With DFT (PBE), we obtain for KTaO3 [Pm-3m] (remark: doubtful) a lowest optical phonon frequency at Γ (imaginary shown as negative) of -53.40 1/cm.
With MACE-MPA-0 (machine-learned potential), we obtain for SrBi₂SnO₆ [R32, no. 155] a lowest optical phonon frequency at Γ (imaginary shown as negative) of -121.0 1/cm.
Calculations on Pt₃PdGe₂Si₂ [Pm, no. 6] with MACE-MPA-0 (machine-learned potential) yield a lowest optical phonon frequency at Γ (imaginary shown as negative) of 42.71 1/cm.
With DFT (PBE), we obtain for GeHgTe₂ [R3̄m, no. 166] a lowest optical phonon frequency at Γ (imaginary shown as negative) of 52.93 1/cm.
Calculations on CdZnSe₂ [P3m1, no. 156] (at 2 GPa) with Stillinger-Weber (force field) yield a lowest optical phonon frequency at Γ (imaginary shown as negative) of 76.13 1/cm.
With PBEsol+D3(BJ), we obtain for a 2D form of GaTe (uniaxially strained in-plane by +3%, normal to a shortest lattice vector, remaining dimensions unchanged) a lowest optical phonon frequency at Γ (imaginary shown as negative) of 38.27 1/cm.
Calculations on BAlAsSb [R3m, no. 160] with PET-OMat-S (machine-learned potential) yield a lowest optical phonon frequency at Γ (imaginary shown as negative) of 76.08 1/cm.
With vdW-DF-C09, we obtain for rutile-type IrO₂ (-0.75% biaxial strain parallel to (001)) a lowest optical phonon frequency at Γ (imaginary shown as negative) of 146.5 1/cm.
Calculations on 2H-CuGaO2 [P63/mmc] (-1.5% biaxial strain in the (0001) plane) with DFT (PBE) yield a lowest optical phonon frequency at Γ (imaginary shown as negative) of 52.68 1/cm.
Calculations on ScInAl₂N₄ [P2/m, no. 10] with PET-OMat-S (machine-learned potential) yield a lowest optical phonon frequency at Γ (imaginary shown as negative) of 144.1 1/cm.
With MACE-MPA-0 (machine-learned potential), we obtain for Pb₃ZrTi₂O₉ [Cmmm, no. 65] a lowest optical phonon frequency at Γ (imaginary shown as negative) of -187.3 1/cm.
Calculations on VTaC₂ [P4/mmm, no. 123] with PET-OMat-S (machine-learned potential) yield a lowest optical phonon frequency at Γ (imaginary shown as negative) of 200.0 1/cm.
Calculations on YAl₂ [Fd3̄m, no. 227] with PET-MAD-S 1.6 (machine-learned potential) yield a lowest optical phonon frequency at Γ (imaginary shown as negative) of 144.8 1/cm.
With SevenNet-l3i5 (machine-learned potential), we obtain for Hf₇NbN₈ [C2/m, no. 12] a lowest optical phonon frequency at Γ (imaginary shown as negative) of 85.09 1/cm.
With PET-OMat-S+D3(BJ) (machine-learned potential), we obtain for MgZnO₂ [Pmc2₁, no. 26] (+2% axial strain in the [100] direction) a lowest optical phonon frequency at Γ (imaginary shown as negative) of 100.1 1/cm.
With MACE-MPA-0 (machine-learned potential), we obtain for CoNiSn₈ [C222, no. 21] a lowest optical phonon frequency at Γ (imaginary shown as negative) of 41.52 1/cm.
With DFT (r2SCAN), we obtain for a sheet of W2SeTe3 (+3% uniaxial strain in its plane, at right angles to a shortest lattice vector) a lowest optical phonon frequency at Γ (imaginary shown as negative) of 73.12 1/cm.
With PET-OMat-S+D3(BJ) (machine-learned potential), we obtain for BaBeSe₂ [P3m1, no. 156] a lowest optical phonon frequency at Γ (imaginary shown as negative) of 19.11 1/cm.
With PET-OMat-S (machine-learned potential), we obtain for SnSi5Ge6 [P3m1] a lowest optical phonon frequency at Γ (imaginary shown as negative) of 38.63 1/cm.
Calculations on GaBP₂ [R3m, no. 160] (-2% biaxial strain parallel to (0001)) with PET-OMAD-S (machine-learned potential) yield a lowest optical phonon frequency at Γ (imaginary shown as negative) of 119.8 1/cm.
Calculations on NaCaP [P-62m] with DFT (PBEsol) yield a lowest optical phonon frequency at Γ (imaginary shown as negative) of 130.7 1/cm.
With MACE-MPA-0 (machine-learned potential), we obtain for GePb2O6 [C2] a lowest optical phonon frequency at Γ (imaginary shown as negative) of 65.07 1/cm.
Calculations on Sc₂Zr₂Al₃ [P6/mmm, no. 191] with PET-MAD-S 1.6 (machine-learned potential) yield a lowest optical phonon frequency at Γ (imaginary shown as negative) of 129.4 1/cm.
Calculations on Mg₂HgS₂Se [Cm, no. 8] (cell parameters taken from Cd₂HgS₂Se) with DFT (r2SCAN) yield a lowest optical phonon frequency at Γ (imaginary shown as negative) of 40.93 1/cm.